Compound; Symmetry; System; Method; Result
Sc4IrGa12; Im-3m; -; DFT (r2SCAN); formation energy -0.56 eV/atom
monoclinic V5O9; #12; -; DFT (r2SCAN); bulk modulus K 81 GPa
tetragonal W3Si; #129; (001)-oriented surface; DFT (r2SCAN); vacuum work function 4.45 eV
monoclinic Hf2N2Te; #11; -; r²SCAN+rVV10; "D_calc 9.51 g/cm³; energy above the lowest-energy combination of other phases -24 meV atom⁻¹; cohesive energy 6.80 eV/atom"